First-principles data

V3NiCo4Si4 [Pm]
functional: PET-OMat-S (machine-learned potential)
remark: without LO-TO splitting
highest zone-center phonon frequency: 457 cm⁻¹

cubic Laves phase ZrCo₂, +1% biaxial strain in the (001) plane
functional: EAM (force field)
remark: without LO-TO splitting
highest zone-center phonon frequency: 373 cm⁻¹

ZrRhAs [P4/nmm]
functional: PET-OMat-S (machine-learned potential)
remark: without LO-TO splitting
highest zone-center phonon frequency: 247 cm⁻¹

rock-salt YN [Fm-3m, cubic], +1.6% biaxial strain in the (110) plane
functional: LDA
remark: without LO-TO splitting
highest zone-center phonon frequency: 198 cm⁻¹

RuPt [P4/mmm]
functional: PET-OMAD-S (machine-learned potential)
remark: without LO-TO splitting
highest zone-center phonon frequency: 206 cm⁻¹

Ir₄Ag₃ [I4/mmm, tetragonal]
functional: GGA-PBEsol
remark: without LO-TO splitting
highest zone-center phonon frequency: 216 cm⁻¹

Tl2SCl4Br2 [I4/mmm]
functional: PET-OMat-S (machine-learned potential)
remark: without LO-TO splitting
highest zone-center phonon frequency: 319 cm⁻¹

C₄H₉Cl₂F₃O₃PSeSb [P2₁/c, monoclinic]
functional: r2SCAN+D3(BJ)-ATM
remark: without LO-TO splitting
highest zone-center phonon frequency: 3167 cm⁻¹

AgAuPbO₂ [C2/c, monoclinic]
functional: LDA
remark: doubtful: it relaxed to a cell whose proportions differ from the given one's by over 8%; without LO-TO splitting
highest zone-center phonon frequency: 539 cm⁻¹

HfCdMg₂ [P4/mmm, tetragonal]
functional: HSE
remark: without LO-TO splitting
highest zone-center phonon frequency: 275 cm⁻¹

Pb7SiC4 [P3m1]
functional: PET-MAD-S 1.6 (machine-learned potential)
remark: without LO-TO splitting
highest zone-center phonon frequency: 1473 cm⁻¹

SrGa2 [P6/mmm], +4.5% uniaxial strain along [1-100], other dimensions held
functional: PBEsol+D3(BJ)
remark: without LO-TO splitting
highest zone-center phonon frequency: 223 cm⁻¹

Ba₂NiO₃F [P4/nmm, tetragonal]
functional: HSE
remark: without LO-TO splitting
highest zone-center phonon frequency: 510 cm⁻¹

Cu₃BiS₄ [P-43m, cubic]
functional: MACE-MPA-0 (machine-learned potential)
remark: without LO-TO splitting
highest zone-center phonon frequency: 261 cm⁻¹

TaNbAs₂ [Imm2, orthorhombic], -2.4% biaxial strain in the (001) plane
functional: r²SCAN
remark: without LO-TO splitting
highest zone-center phonon frequency: 279 cm⁻¹

C6H16ClN [P31c], at 2 GPa
functional: CHGNet 0.3.0+D3(BJ) (machine-learned potential)
remark: without LO-TO splitting
highest zone-center phonon frequency: 2990 cm⁻¹

C₂₉H₂₃OP [Cc, monoclinic], at 2 GPa
functional: rVV10
remark: without LO-TO splitting
highest zone-center phonon frequency: 3184 cm⁻¹

RaSnF₆ [R-3, rhombohedral]
functional: GGA-PBEsol
remark: without LO-TO splitting
highest zone-center phonon frequency: 552 cm⁻¹

MgB₂GeN₄ [I-42m, tetragonal]
functional: GGA-PBEsol
remark: without LO-TO splitting
highest zone-center phonon frequency: 926 cm⁻¹

La₄CoBi₂ [Cmmm, orthorhombic]
functional: GGA-PBEsol
remark: without LO-TO splitting
highest zone-center phonon frequency: 146 cm⁻¹

K₂O, sheet, on the lattice of Tl2O
functional: GGA-PBEsol
remark: without LO-TO splitting
highest zone-center phonon frequency: 426 cm⁻¹

NaNCO [R3m, rhombohedral], +1.2% biaxial strain in the (0001) plane
functional: GGA-PBEsol
remark: without LO-TO splitting
highest zone-center phonon frequency: 2262 cm⁻¹

RhCo₅ [P-62m, hexagonal]
functional: GGA-PBEsol
remark: without LO-TO splitting
highest zone-center phonon frequency: 273 cm⁻¹

Au₃Cu₇ [C2/m, monoclinic]
functional: EAM (force field)
remark: without LO-TO splitting
highest zone-center phonon frequency: 217 cm⁻¹